First-principles data

Q: What does DFT-r2SCAN give for the 189Os Mössbauer parameters of O6OsPb2Sr in No. 14?
A: The Os quadrupole coupling constant is -5.50 mm/s, the main component Vzz of the EFG tensor at Os is -7.72 ×10²¹ V/m² and the EFG asymmetry parameter η at the Os site is 0.65.

Task: estimate the DFT-r2SCAN result for Pd3Pt2V in No. 65.
Answer: TC 251 K, mean-field critical temperature 302 K, Curie–Weiss temperature 302 K and width of the magnon spectrum 264 meV

Task: estimate the DFT-r2SCAN result for BaIrLa2 in No. 160.
Answer: first-neighbor distance r(Ba–La) 4.31 Å

Q: What does r2SCAN + SOC give for CrNi9Ti2 in No. 123?
A: The orbital moment of Cr for c-axis magnetisation is 0.002 μ_B and the orbital moment μL of Cr for spins parallel to the a axis is 0.003 μ_B.

Q: What does r2SCAN+rVV10 give for FrPd2Sb in Pmmn?
A: The visible light transmittance of a 10 nm film is 51 %.

Q: What does DFT-r2SCAN give for AuGe3Ni4Y2 in No. 115?
A: The main component Vzz of the EFG tensor at Au is 0.29 ×10²¹ V/m², the EFG asymmetry parameter η at the Au site is 0.00, the unsigned quadrupole coupling constant (QCC) of Au is 3.84 MHz and the highest nuclear quadrupole resonance frequency of gold is 1.92 MHz.

Task: estimate the r2SCAN + SOC result for CrGaO6Sb in No. 102.
Answer: MAE/V 0.042 MJ/m³ and E_MAE 0.024 meV per magnetic atom

Task: estimate the DFT-r2SCAN result for Ag3S4Sb in No. 121.
Answer: polaron effective mass mp* (holes) 0.88 m0

Q: What does r2SCAN with HSE06 band edges give for Ge(Si) in AlMnSi in No. 107 (defect formation energy minimized over growth conditions) (remark: further charges may be stable)?
A: The defect formation enthalpy with the Fermi energy at midgap is 0.62 eV.

Q: What does r2SCAN+rVV10 with HSE06 band edges give for the orthorhombic LaYO3(100)/orthorhombic BiInO3(010) heterojunction?
A: The conduction band discontinuity ΔEc (positive if higher in LaYO3) is 2.09 eV.

Task: estimate the r2SCAN+rVV10 with HSE06 band edges result for cubic PtAs2(100) contacted by cubic Y2C3(100) (remark: this method failed a lab check: a barrier's change between two metals on one substrate).
Answer: ΦBp 0.30 eV

Q: What does r2SCAN + SOC give for Ga2TiV5 in No. 115?
A: The E_MAE is 0.017 meV per magnetic atom.

Experiment gives the interface of HfO2 with SiC (4H) a conduction band offset of 1.1 eV (HfO2's edge is the higher). Experiment gives the interface of SiC with HfO2 (amorphous) a valence band offset of 1.74 eV (in size, film, approximate).
Q: What does r2SCAN+rVV10 with HSE06 band edges give for Fm-3m HfO2(111) on F-43m SiC(111)B?
A: The valence band discontinuity ΔEv (positive if higher in HfO2) is -3.96 eV and the conduction band discontinuity ΔEc (positive if higher in HfO2) is -0.75 eV.

Q: What does r2SCAN + SOC give for GeNi15Zn4 in No. 123?
A: The MAE/V is 0.098 MJ/m³, the E_MAE is 0.0090 meV per magnetic atom, the μ₀H_K is 0.73 T, the dimensionless magnetic hardness (κ) is 1.04 and the theoretical (BH)_max is 23 kJ/m³.

Task: estimate the DFT-r2SCAN result for F8HgLi2Na in No. 10.
Answer: size of the spin moment per mercury atom with spin-orbit interaction included 0.57 μ_B

Q: What does r2SCAN + SOC give for mobile holes (h⁺) in MoS4W in No. 164 (remark: The undoped crystal's own electrons and holes change the coefficient by 10 μV/K or more up to 10¹⁸ per cm³ at 900 K, and the second set's often at heavier doping and lower temperature too. Those values hang on the gap, and on giving electrons and holes the same relaxation time. r2SCAN usually makes a gap too narrow. HSE06 gives these bands a gap of 1.33 eV)?
A: The maximum power factor per unit relaxation time (PF/τ) at 300 K is 4.1 ×10¹⁰ W/(m K² s), the maximum power factor per unit relaxation time (PF/τ) at 600 K is 12 ×10¹⁰ W/(m K² s) and the maximum power factor per unit relaxation time (PF/τ) at 900 K is 22 ×10¹⁰ W/(m K² s).

Q: What does HSE06 + SOC give for mobile holes (h⁺) in 4H-Ge in No. 194?
A: The S (600 K, doping 1e+18 cm⁻³) is 459 uV/K, the S (600 K, doping 1e+19 cm⁻³) is 288 uV/K and the S (600 K, doping 1e+20 cm⁻³) is 127 uV/K.

Task: estimate the r2SCAN + SOC result for Al8Fe4Ti in No. 139.
Answer: orbital moment of Ti for c-axis magnetisation -0.019 μ_B, orbital moment of Fe for c-axis magnetisation 0.041 μ_B, orbital moment μL of Ti for spins parallel to the a axis -0.021 μ_B and orbital moment μL of Fe for spins parallel to the a axis 0.042 μ_B

Task: estimate the r2SCAN + SOC result for CoMnRb2S4 in No. 70.
Answer: orbital moment of Mn for c-axis magnetisation 0.015 μ_B, orbital moment of S for c-axis magnetisation 0.003 μ_B, orbital magnetic moment of cobalt with spins along the b axis 0.070 μ_B, orbital magnetic moment of manganese with spins along the b axis 0.014 μ_B and orbital magnetic moment of sulfur with spins along the b axis 0.002 μ_B

Task: estimate the r2SCAN+U result for CoFeMgO4 in No. 91.
Answer: energy above hull (E_hull) 20 meV per atom and mass density 4.87 g/cm3

Task: estimate the DFT-r2SCAN result for Mg4PtSn in No. 15.
Answer: main component Vzz of the EFG tensor at Pt -37.7 ×10²¹ V/m² and EFG asymmetry parameter η at the Pt site 0.48

Task: estimate the DFT-r2SCAN result for AgF6Rh in No. 14.
Answer: energy above hull (E_hull) 7 meV per atom

Q: What does DFT-r2SCAN give for AmO3Rb2 in No. 12?
A: The Bader partial charge averaged over Rb sites is 0.81 e, the Bader partial charge averaged over Am sites is 2.23 e and the Bader partial charge averaged over O sites is -1.29 e.

Task: estimate the r2SCAN + SOC result for n-type carriers in P2Zr in No. 62 (remark: The undoped crystal's own electrons and holes change the coefficient by 10 μV/K or more up to 10²¹ per cm³ at 300 K, up to 10²¹ at 600 K and up to 10²¹ at 900 K, and the second set's often at heavier doping and lower temperature too. Those values hang on the overlap, and on giving electrons and holes the same relaxation time. r2SCAN can close a real gap. HSE06 gives these bands no gap).
Answer: S (300 K, doping 1e+18 cm⁻³) -2 uV/K, S (300 K, doping 1e+19 cm⁻³) -2 uV/K and S (300 K, doping 1e+20 cm⁻³) -2 uV/K

Task: estimate the DFT-r2SCAN result for the 193Ir Mössbauer parameters of AlIr2Y2 in No. 71.
Answer: Ir quadrupole splitting -6.43 mm/s, main component Vzz of the EFG tensor at Ir -39.0 ×10²¹ V/m² and EFG asymmetry parameter η at the Ir site 0.65

Q: What does r2SCAN with HSE06 band edges give for P(N) in Ca4N2Pd in No. 63 (defect formation energy minimized over growth conditions)?
A: The formation energy (charge +1, Fermi level at VBM) is 0.87 eV and the formation energy (charge 0, Fermi level at VBM) is 1.12 eV.

Task: estimate the r2SCAN + SOC result for Ni2PdCu in P4/mmm.
Answer: orbital moment of Pd for c-axis magnetisation 0.019 μ_B and orbital moment μL of Pd for spins parallel to the a axis 0.017 μ_B

Q: What does DFT-r2SCAN give for AuRhTiZn in No. 99?
A: The main component Vzz of the EFG tensor at Au is -5.40 ×10²¹ V/m², the EFG asymmetry parameter η at the Au site is 0.00, the unsigned quadrupole coupling constant (QCC) of Au is 71.4 MHz and the highest nuclear quadrupole resonance frequency of gold is 35.7 MHz.

Task: estimate the r2SCAN+rVV10 result for BaF2(111) (fluorite structure) covered by Sb(0001).
Answer: interface distance d_int 2.91 Å

Task: estimate the r2SCAN+rVV10 and r2SCAN result for GeI2 in No. 166.
Answer: polaron effective mass mp* (holes) 2.9 m0

Q: What does HSE06 + SOC give for CuPSiZr in No. 129?
A: The intrinsic thermopower at 300 K with a scattering rate proportional to the density of states is 7 uV/K and the intrinsic thermopower at 600 K with a scattering rate proportional to the density of states is 9 uV/K.

Task: estimate the r2SCAN with HSE06 band edges result for interstitial Tm in Tm3B5O12 in Pmna (in the growth that favours it most).
Answer: formation energy (charge +2, Fermi level at VBM) -1.35 eV